First-principles data

We ran one-shot HSE06 on r²SCAN+rVV10 orbitals and geometries on a freestanding (001)-oriented monoclinic HfO2 (P21/c) thin film with a thickness of 4 cation layers (each surface carrying 2 added H2O per 26 Å²) (remark: the same calculation in r2SCAN+rVV10 missed its lab check) and found that its surface energy (mean of both faces, relative to the crystal and free H2O at 0 K) is 0.04 J/m2 and its energy change from the bare film (per H2O taken up, negative if favorable) is -1.278 eV.
When the C_N-H_i complex in β-silicon nitride in No. 176 (charge -1, spin 1/2, on the N site with 3 Si at a mean 1.74 Å, about Cs symmetry, nucleus: N with 3 Si at 1.71 to 1.74 Å, 1.74 Å from the atom with the most spin, mean of 2 alike, the higher in isotropic coupling's size of 2 such) is calculated with r²SCAN on HSE06 geometries (remark: this charge is never the stable one), the quadrupole coupling eQVzz/h of ¹⁴N is -2.04 MHz and the net spin on the atom (in its Voronoi cell) is 0.065 electrons.
We ran CCSD(T)//ωB97X-D3(BJ) on O⁻ production by DEA to gas-phase TeOF3 with TeF3 as the neutral fragment (remark: not checked against measurements) and found that its thermochemical threshold energy at 0 K is 1.60 eV.
We ran DFT-HSE06 on a vacancy of Se beside a vacancy of Se in free-standing monolayer PdSe2 (pentagonal) (remark: such sites, shapes and spins missed their lab check) and found that its net spin moment (charge +1) is 1 μB.
We ran r²SCAN+rVV10//rev-vdW-DF2 on the reaction BHOC(CH3)(CHC(CH3)(O))* → acac* + BH* on Ru(0001) (acac: acetylacetonate) (remark: not checked against measurements) and found that its reaction energy (each species adsorbed separately) is 0.57 eV.
We ran r²SCAN with HSE06 band edges on the point defect Cu_i in sinoite (disilicon dinitride oxide) (remark: a lower state may be missing; the carriers may be the host's own) and found that its zero phonon line (hole capture at charge -1) is 4.43 eV, its relaxation energy (hole capture at charge -1) is 1.68 eV, its mean phonon energy (hole capture at charge -1) is 58 meV, its classical barrier to nonradiative capture (hole capture at charge -1) is 1.12 eV and its emission width at 300 K (hole capture at charge -1) is 0.82 eV.
We ran r²SCAN+rVV10//rev-vdW-DF2 on IrF4 adsorbed on the Ir (111) facet (remark: the same calculation in rev-vdW-DF2 missed its lab check) and found that its adsorption energy (negative if bound) is -2.98 eV and its formation energy (against Ir(s), HF(g) and H2(g)) is 1.65 eV.
We ran HSE06 on r²SCAN geometries on an O atom (bonded to 2 In and 2 Zn; 3.22 Å from the defect) at interstitial H (charge -1; as a hydroxyl; nearest metals Zn at 2.5 Å, In at 2.6 Å, Zn at 2.6 Å, In at 3.0 Å and Zn at 3.0 Å) in InGaZnO4 (amorphous, low density, 4.75 g/cm³) (remark: such values missed their lab check; a learned potential made the glass; it may ionize in a larger cell; metals trap two of the electrons, and in HSE06 such forms are almost never as stable as charge +1) and found that its quadrupole coupling C_Q of ¹⁷O is 2.29 MHz.
When an O atom (bonded to 4 In; to 3 In without the defect; 2.47 Å from the defect) at interstitial H (charge -1; as H on metal; nearest metals In at 1.8 Å, In at 2.0 Å, Ga at 2.4 Å, In at 2.9 Å and In at 3.5 Å) in amorphous In-Ga oxide (In:Ga = 3:1) is calculated with DFT-r2SCAN (remark: such values missed their lab check; a learned potential made the glass; usually not the lowest form at this charge; includes a lasting rearrangement of the glass), the quadrupole coupling C_Q of ¹⁷O is 3.47 MHz and the field-gradient asymmetry η is 0.74.
When a Ga atom (bonded to 4 O at 1.85 to 1.91 Å) in amorphous oxide with a metal composition of In:Ga:Zn = 5:1:3 (sample 2, generated by quenching, no defect introduced) is calculated with DFT-r2SCAN (remark: such values missed their lab check; a learned potential made the glass), the quadrupole coupling C_Q of ⁷¹Ga is -12.0 MHz and the field-gradient asymmetry η is 0.47.
We ran DFT-PBEsol on Gd-substituted wurtzite Ga0.75Sc0.25N (16.7% cation-site substitution) (cell and ions relaxed to zero stress, one Ga28Sc12Gd8N48 SQS cell, single ferroelectric domain) (remark: not checked against measurements) and found that its piezoelectric constant e33 is 2.14 C/m², its piezoelectric constant e31 is -0.57 C/m², its piezoelectric constant e15 is -0.28 C/m² and its piezoelectric constant e31,f of a clamped film is -1.92 C/m².
We ran r²SCAN + Boltzmann transport on pristine Al-terminated (001) surface of I4/mmm Al4Ca (cut with its top layer 1.53 Å above the next (Al) layer, termination variant 1, primitive surface cell) (remark: this method missed its lab check on pure metals) and found that its diffuseness 1 - p of electron scattering (share of drift momentum lost, 0 if specular) is 0.207, its added resistivity times thickness per surface of a thick film is 4.27 μΩ cm nm, its diffuseness 1 - p of electron scattering (share of drift momentum lost, 0 if specular) (before relaxation) is 0.209 and its added resistivity times thickness per surface of a thick film (if it were fully diffuse) is 20.69 μΩ cm nm.
We ran HSE06 ΔSCF on r²SCAN geometries on the O atom (of those within 4 Å) whose 1s level changes most at an O vacancy holding one H (charge -1; with two electrons trapped on metals) in amorphous oxide with a metal composition of In:Ga:Zn = 1:1:4 (remark: not checked against measurements; a learned potential made the glass; most sites may ionize in a larger cell; some sites include a lasting rearrangement of the glass; most sites are probably less stable than at charge +1) and found that its scatter (1σ) of the core-level O 1s binding-energy shift (over 12 sites) is 0.57 eV.
When the first transition state for cleavage of the Si-N bond in the silicon nitride cluster model Si(NH2)F2-NH2 by aqueous HF2⁻ (3 further explicit waters, etchant at 1 mol/L, associative path; at this point: Si-F forms) is calculated with B3LYP-D4/C-PCM, the Si-N distance (bond to the leaving group) is 1.694 Å, the magnitude of the imaginary frequency is 34 cm-1, the Si-F distance (forming bond) is 3.016 Å and the angle between the forming bond and the bond to the leaving group is 68 degrees.
We ran DFT (LDA) on ZrO2, tetragonal, S.G. P42/nmc, 6.25% of cation sites occupied by Ce (lattice-matched to the polar phase's (111) plane under +1% biaxial strain, own minimum-energy orientation, cation disorder from a single Zr30Ce2O64 SQS) (remark: not checked against measurements) and found that its mean optical permittivity is 5.73.
When a 2-atom Co cluster on bare RuO2(110) (lowest form found, unreacted with the surface) is calculated with r²SCAN+rVV10 (remark: this method missed its lab check; rests on an intact structure that is metastable against reacting with the surface; the slab's magnetism may be an artefact; the reference is hcp Co, though this method puts fcc lower), the energy per atom relative to the bulk metal is 1.12 eV.